Calculated properties

| crystal | space group | case | theory | result |
|---|---|---|---|---|
| InGa₂BSb₃P | Cm | ε_biax = -1% in the (010) plane | DFT (PBEsol) | strain energy 1.837 meV per atom; average of the two in-plane principal stresses (tension taken as positive) -1.163 GPa |
| RbIn₄I₅ | I4/m | ε_biax = +0.75% in the (001) plane | r2SCAN meta-GGA | strain energy 0.567 meV per atom; average of the two in-plane principal stresses (tension taken as positive) 0.271 GPa |
| SiGe | P-4m2 | +3% uniaxial strain along [100], other dimensions held | GFN1-xTB (tight binding) | strain energy 8.170 meV per atom; σ (uniaxial, tension positive) 3.629 GPa |
| NiAs-type MgTe | P63/mmc | +3% shear strain between [1-100] and [11-20] | DFT-LDA | strain energy 1.651 meV per atom; σ_shear 0.706 GPa |